## rhombohedral Co<sub>5</sub>Pd<sub>2</sub>Ni (space group No. 160)
GGA-PBEsol results
largest on-site spin moment: 1.796 μ_B

## 1T-hafnium disulphide (space group No. 164), lithium substituting for hafnium (LiHf), 1 in 9
DFT-LDA results
largest on-site spin moment: 0.077 μ_B

## VOF2 (space group Imm2), sheet, 2 layers
r2SCAN+D3(BJ) results
largest on-site spin moment: 1.079 μ_B

## VO2 (space group I4/m), (100) surface, 10.0 Å film
HSE03 results
largest on-site spin moment: 0.910 μ_B

## Rb2AgCrCl6 (space group Fm-3m), neutral Ag-on-Cr antisite, 40-atom cell
GGA-PBEsol results
largest on-site spin moment: 2.712 μ_B

## orthorhombic copper(II) metasilicate (space group No. 51)
LDA+U results
remark: not the ground state
largest on-site spin moment: 0.677 μ_B

## tetragonal ScCrO<sub>4</sub> (space group No. 141), (110) surface plane, 4.8 Å film
PBEsol+SOC results
largest on-site spin moment: 0.880 μ_B
maximum absolute m<sub>orb</sub> over all atomic sites: 0.015 μ_B

## trigonal LaIrSbO<sub>6</sub> (space group No. 149)
HSE results
largest on-site spin moment: 0.754 μ_B

## orthorhombic RbTbZnTe<sub>3</sub> (space group No. 63)
r²SCAN results
remark: not the ground state
largest on-site spin moment: 5.782 μ_B

## rhombohedral Co<sub>3</sub>Sn<sub>2</sub>Se<sub>2</sub> (space group No. 166)
HSE results
remark: doubtful: the run may have ended in a false, metastable or unconverged electronic or spin state
largest on-site spin moment: 0.492 μ_B

## tetragonal MoSn<sub>2</sub>O<sub>6</sub> (space group No. 136), (001) surface plane, 19.4 Å film
HSE results
largest on-site spin moment: 1.271 μ_B

## Ca<sub>2</sub>MnBr<sub>6</sub>, two-dimensional crystal
PBEsol+U results
largest on-site spin moment: 4.624 μ_B

## monoclinic Hf<sub>2</sub>VSnS<sub>8</sub> (space group No. 10)
HSE06+D3(BJ) results
largest on-site spin moment: 1.084 μ_B

## Zr2MoO6 (space group C2/m)
HSE results
largest on-site spin moment: 1.777 μ_B

## rhombohedral La<sub>2</sub>CoRhO<sub>6</sub> (space group No. 148), (11-20) surface plane, 11.2 Å film
HSE results
largest on-site spin moment: 3.114 μ_B

## NiTa<sub>2</sub>S<sub>6</sub>, neutral sulfur vacancy (VS) (next to 1 Ni) in a sheet, 27-atom cell
HSE12s results
largest on-site spin moment: 0.872 μ_B